Computed values

tetragonal SrCuH4 [I4/mcm, No. 140]
functional: SevenNet-l3i5 (machine-learned potential)
lowest optical phonon at the zone centre (negative if imaginary): -373.6 cm⁻¹

hexagonal LaCuSn [P63mc, No. 186]
functional: HSE06
remark: doubtful; without LO-TO splitting
highest zone-center phonon: 180 cm-1

Fe2O5 [C2/m], on the lattice of Ru2O5
functional: HSE06
density of states within about 0.2 eV of the Fermi level: 0.078 states/eV per atom
spin polarisation near the Fermi level: 88.82 %
largest spin moment on one atom: 3.389 μB

Au3Cu5 [Cmmm], -2.4% biaxial strain in the (001) plane
functional: MACE-MPA-0 (machine-learned potential)
remark: without LO-TO splitting
highest zone-center phonon: 209 cm-1

tetragonal SrCu2O2 [I41/amd, No. 141]
functional: r2SCAN+D4
volume: 14.4 Å³/atom

hexagonal W3MoSe8 [P-6m2, No. 187], -1.2% (0001) biaxial strain
functional: GFN1-xTB (tight binding)
remark: doubtful: it relaxed to a cell whose proportions differ from the given one's by over 8%; without LO-TO splitting
highest zone-center phonon: 314 cm-1

rhombohedral K3BiF6 [R3, No. 146]
functional: SevenNet-l3i5 (machine-learned potential)
elastic constant C44: 13.02 GPa
highest zone-centre vibration of the computed cell: 419.0 cm⁻¹
Poisson's ratio (Hill average): 0.310
longitudinal speed of sound in a polycrystal: 3.501 km/s
transverse speed of sound in a polycrystal: 1.838 km/s
elastic Debye temperature: 222.2 K

tetragonal Nb3Ag2 [I4/mmm, No. 139]
functional: HSE06
lowest optical phonon at the zone centre (negative if imaginary): 104.6 cm⁻¹

SrTaIr [P4/nmm]
functional: SCAN
volume: 24.9 Å³/atom

monoclinic NaLuAs2O7 [C2, No. 5], at the lattice parameters of NaScAs2O7
functional: mBEEF
theoretical smallest direct gap: 4.515 eV

monoclinic ZrW2N3 [Cm, No. 8]
functional: mBEEF
density of states within about 0.2 eV of the Fermi level: 0.315 states/eV per atom

chalcopyrite-type zinc silicon diphosphide, +2% (100) biaxial strain
functional: PBEsol on HSE06 bands+SOC
electron mobility at 300 K (mean over directions): 580.3 cm²/(V s)
electron mobility at 300 K (in the strained plane, on average): 724.9 cm²/(V s)
electron mobility at 300 K (normal to the strained plane): 291.0 cm²/(V s)
measured: ZnSiP2 (I-42d): electron mobility = 100 cm²/(V s) (n-type, 1e17-1e18 cm-3)

trigonal B2NP [P3m1, No. 156]
functional: WC
remark: doubtful: the gap is so narrow that the bands may be inverted
electron effective mass: 0.41 m_e

orthorhombic CsLiCu2Br4 [I222, No. 23], +1% axial strain in the [100] direction
functional: r²SCAN
energy relative to the unstrained cell: 0.150 meV/atom
uniaxial stress, positive in tension: 0.149 GPa

orthorhombic Mo4SiCN2 [Pmm2, No. 25]
functional: r²SCAN
density of states within about 0.2 eV of the Fermi level: 0.398 states/eV per atom

monoclinic NaAsS2 [C2/c, No. 15]
functional: GGA-PBEsol
remark: without LO-TO splitting
highest zone-center phonon: 352 cm-1